Simulation summary

We ran PBEsol on a neutral Pd-on-Zr antisite defect (Pd$_{Zr}$) in Sc-Zr-Pd compound Sc$_{2}$ZrPd (P4/mmm, no. 123) (32-atom host supercell) and found that its density of states within about 0.4 eV of the Fermi level is 1.020 states/eV per atom.
When the Ni-Cu compound NiCu$_{3}$ (Pmmn, no. 59) is calculated with MACE-MPA-0 (machine-learned potential), the volume is 11.7 Å³/atom.
We ran r²SCAN on a (101) slab of Pd-Ni-Sn compound PdNiSn$_{4}$ (P4/mmm, no. 123) (t$_{film}$ = 3.7 Å) (remark: doubtful) and found that its density of states within about 0.2 eV of the Fermi level is 0.634 states/eV per atom.
We ran PET-MAD-S 1.6 (machine-learned potential) on NP-LaPdSn and found that its bulk modulus is 66 GPa.
We ran PBEsol on the Fe-Pt compound Fe$_{5}$Pt$_{4}$ (I4/mmm, no. 139) and found that its volume is 13.2 Å³/atom.
When the Y-Cu-Ga compound YCu$_{3}$Ga$_{2}$ (Cmmm, no. 65) is calculated with HSE06, the density of states within about 0.4 eV of the Fermi level is 0.307 states/eV per atom.
When the calcium yttrium silver selenide Ca$_{2}$YAgSe$_{4}$ (P2/m, no. 10) is calculated with PBEsol, the hole mass (harmonic mean over directions) is 0.489 m_e, the shear modulus (Hill average) is 28.47 GPa, the Young's modulus (Hill average) is 73.81 GPa, the Poisson's ratio (Hill average) is 0.296, the longitudinal speed of sound in a polycrystal is 4.397 km/s and the transverse speed of sound in a polycrystal is 2.366 km/s.
When a Ru-on-Cu substitution (RuCu) in stannite ZnCu$_2$GeS$_4$ (I$\bar{4}$2m, #121) (sublattice concentration 1/8) is calculated with r²SCAN, the lattice constant a is 5.291 Å, the lattice constant c is 10.69 Å, the mean distance from the doped site to its 4 nearest neighbours is 2.348 Å and the change in volume per atom is 1.028 %.
We ran PBEsol on a (0001) slab of Au-Ag-Zn compound Au$_{2}$AgZn$_{4}$ (R$\bar{3}$m, no. 166) (t$_{film}$ = 20.7 Å) and found that its density of states within about 0.2 eV of the Fermi level is 0.277 states/eV per atom.
When a (010) slab of Ru-Pt compound Ru$_{5}$Pt$_{2}$ (Immm, no. 71) (t$_{film}$ = 9.5 Å) is calculated with vdW-DF3-opt2, the density of states within about 0.2 eV of the Fermi level is 1.298 states/eV per atom.
We ran r²SCAN+SOC on a (110) slab of Nb-V compound Nb$_{5}$V (C2/m, no. 12) (t$_{film}$ = 12.2 Å) and found that its work function is 3.57 eV.
We ran HSE06 on a (10$\bar{1}$1) slab of Au-Cu-Sn compound AuCu$_{2}$Sn$_{4}$ (R$\bar{3}$m, no. 166) (t$_{film}$ = 11.2 Å) and found that its calculated band gap is 0.00 eV.
We ran LDA on a Cu atom occupying a Ru lattice site (Cu$_{Ru}$) (site 2 of 3) in Ru-Rh-Al compound Ru$_{5}$Rh$_{2}$Al$_{7}$ (P2/m, no. 10) (1-in-10 replacement) (remark: doubtful: it includes the strain energy of another functional's geometry) and found that its substitution energy is 0.17 eV.
When the (11-20) surface of La2Ni2GeSi (P-6m2) (6.1 Å film) is calculated with HSE06 (remark: doubtful: it includes the strain energy of another functional's geometry), the surface energy is 1.35 J/m2.
We ran r²SCAN+D3(BJ)-ATM on a Ta atom occupying a W lattice site (Ta$_{W}$) (next to 2 Mo, 1 Nb and 5 W) in Nb-W-Mo compound NbW$_{4}$Mo (C2/m, no. 12) (1-in-24 replacement) (remark: doubtful) and found that its density of states within about 0.4 eV of the Fermi level is 0.424 states/eV per atom.
When a (10$\bar{1}$0) slab of Ni-Ag-In compound Ni$_{2}$AgIn (P$\bar{3}$m1, no. 164) (t$_{film}$ = 14.6 Å) is calculated with SG4, the density of states within about 0.2 eV of the Fermi level is 0.722 states/eV per atom.